Simulation summary

compound  case  theory  remark  result
the aqueous cleavage of the Ge-O bond of Ge(OH)3-OH by OH⁻  3 further explicit waters, etchant at 1 mol/L, associative path  B3LYP-D4/C-PCM  this method missed its lab check  free-energy increase ΔG at 25 °C between the two states identified by ωB97M-V as setting the barrier 34.2 kJ mol⁻¹
clean hexagonal La2O3(0001)  surface O atom (bonded to 4 La; 0.9 Å below the adsorbate-free surface's top heavy atom) beside reacted SiMe3Cl (split into C3H9Si (on O) and Cl (on La)), coverage 0.83 per nm²  r2SCAN ΔSCF on r2SCAN+rVV10 geometries  its lab check passed, but had no case like this; the substrate's O line converged slowly; other products may be lower  O 1s core-level shift excluding final-state screening, relative to the same line of the substrate -0.22 eV